When the (221) surface plane of Li2PdSb (space group Fm-3m) is calculated with r²SCAN+rVV10, the WF is 3.6 eV.
When the (11-21) surface plane of MoGaGe (space group P3212) is calculated with r2SCAN meta-GGA, the WF is 4.5 eV.